Computed values

| Compound | Space group | Theory | Remark | Mixing energy relative to Mg$_3$Cu$_5$ and Mg$_3$Ag$_5$ in the C222 structure [meV per atom] |
|---|---|---|---|---|
| Ag3 Cu2 Mg3 | #21 | DFT (PBE) | doubtful: it includes the strain energy of another functional's geometry | 23.79 |